With DFT-r2SCAN, we obtain for Sn4Sb (space group I41/a, tetragonal) a calculated density of 5.29 g cm⁻³, an energy above the convex hull of competing phases of 122 meV per atom, an energy of cohesion of 3.00 eV atom⁻¹ and an electronic density of states at the Fermi level N(EF) of 0.50 per eV per atom.
With G0W0 from r2SCAN, before the exciton, we obtain for ZnBeTe2 (space group I-42d) a computed G₀W₀ quasiparticle gap (excitonic effects neglected) of 3.19 eV.
Calculations on WCuAgTe4 (space group I222, orthorhombic) (temperature: 600, bands: hse06, carriers: holes, doping: 19) with perturbation theory (r2SCAN) yield an electronic contribution to the dielectric constant as entered in AMSET of 8.8.
With Ziman's formula (on r2SCAN's electron-phonon coupling, with PBEsol's spin-orbit correction), we obtain for PtTe (space group R-3m, rhombohedral) (spin-orbit: if heavy) a temperature coefficient of the phonon-limited resistivity at 300 K (r2SCAN, with any spin-orbit correction) of 0.347 % per K.
With r2SCAN+rVV10, we obtain for the (102) surface of CuPN2 (space group I-42d) a γ_surf of 1.93 J/m2.
Calculations on LiBiS2 (space group I41/amd) with DFT-r2SCAN yield an atomic volume of 21.6 Å³ per atom.
With r2SCAN+U, we obtain for NiCsO2 (space group P6/mmm, hexagonal) an atomic volume of 19.8 Å³ per atom.
With DFT-r2SCAN, we obtain for Co3Fe10Si11 (space group P3, trigonal) a site magnetic moment (max.) of 2.98 μB, a magnetic polarization J of 0.68 T, a magnitude of the spin polarisation of the Fermi-level density of states of 33 % and an energetic preference for ferromagnetism over the lowest-lying alternative ordering of 19 meV per magnetic atom.
With DFT-r2SCAN, we obtain for Mg3WN4 (space group Pmn21) a dh of 3.5 pC/N, a lowest principal piezoelectric d coefficient (E ∥ polar axis) of -5.7 pC/N, a largest shear piezoelectric strain constant of 15.9 pC/N and a highest piezoelectric coupling k² for thickness-shear vibration of 13.0 %.
Calculations on GaFe7Ba8Si4O28 (space group P2, monoclinic) with r2SCAN+U (remark: the magnetic order is undecided) yield a magnetic moment per atom of 0.10 μ_B/atom.
With LDA against the same mixture relaxed again, we obtain for AlInO3 (space group Pnma, orthorhombic) (compare: mixture) an energy above the competing phase assemblage in the local-density approximation of 35 meV per atom.
With DFT-r2SCAN, we obtain for Sc2SbSe (space group Pmmn, orthorhombic) an atomic volume of 23.4 Å³ per atom.
With DFT-r2SCAN, we obtain for the (100) ScGe3 surface (space group Pm-3m, cubic) an electron work function of 4.69 eV.
With DFT-HSE06, we obtain for GaSrBaSbO6 (space group F-43m, cubic) a computed E_gap of 2.62 eV.
Calculations on ScTe (space group P4/nmm, tetragonal) with r2SCAN+rVV10 yield a calculated density of 5.71 g cm⁻³, an energy above the convex hull of competing phases of 59 meV per atom, an energy of cohesion of 4.66 eV atom⁻¹ and an electronic density of states at the Fermi level N(EF) of 0.61 per eV per atom. When ScTe (hexagonal, P63/mmc) is measured, the density is 5.65 g/cm³ (298 K).
With r2SCAN, of the electrons alone, at long wavelengths, we obtain for ZrSi2O6 (space group C2/c, monoclinic) a linear birefringence of 0.057 and a real part of the refractive index of 1.729.
Calculations on Co5Si9P (space group I-4) with DFT-r2SCAN yield a calculated density of 5.15 g cm⁻³, an energy above the convex hull of competing phases of 13 meV per atom, an energy of cohesion of 5.00 eV atom⁻¹ and an electronic density of states at the Fermi level N(EF) of 0.27 per eV per atom.
With r2SCAN+rVV10, we obtain for SnNa2GeBr6 (space group R3, rhombohedral) a frequency of the lowest-lying optic mode at the zone centre of 27 1/cm, a highest zone-centre vibrational frequency including the LO shift of 213 1/cm and an average polar-mode frequency ⟨ω⟩ of 77 1/cm.
With r2SCAN+rVV10, we obtain for cubic BiK3 a calculated density of 3.50 g cm⁻³, an energy above the convex hull of competing phases of -111 meV per atom and an energy of cohesion of 1.84 eV atom⁻¹. Measurements on BiK3 (hexagonal, P63/mmc) find a density of 2.98 g/cm³ (calculated (X-ray) density).
Calculations on PbSe3 (space group P21/m) with r2SCAN+rVV10 yield an enthalpy of formation of -0.24 eV atom⁻¹.
With an independent-particle absorption spectrum (r2SCAN, shifted to HSE06's gap), we obtain for HfRb2O3 (space group P21, monoclinic) (gap: HSE06, wavelength: 470, thickness: 500) a computed absorption onset relative to the band gap of 0.70 eV, a real refractive index (470 nm) of 1.72 and a 470 nm birefringence of 0.032.
Calculations on Bi2Mo3Te3 (space group P21/m) with r2SCAN+rVV10 yield a G of 14 GPa and an elastic modulus of 37 GPa.
With DFT-r2SCAN, we obtain for IrMgB (space group P6222, hexagonal) a G of 80 GPa and an elastic modulus of 210 GPa.
Calculations on Zn2Be3Si5N10 (space group Pc) with r2SCAN with the gap of HSE06, with independent particles yield a largest principal refractive index in the long-wavelength limit of 2.06 and a Wemple–DiDomenico oscillator energy of 10.9 eV.